compound & case & theory & P effective coordination number & average bond distance of P to its bonded neighbors [angstrom] & O effective coordination number & average bond distance of O to its bonded neighbors [angstrom] \\
\hline
Pca2₁ Hf$_{0.5}$Zr$_{0.5}$O$_2$ with Y on 6.25% and P on 6.25% of the cation sites & unstressed, disorder represented by a single Hf$_{14}$Zr$_{14}$Y$_2$P$_2$O$_{64}$ quasirandom cell & r²SCAN+rVV10 & 4.0 & 1.565 & 3.0 & 2.057 \\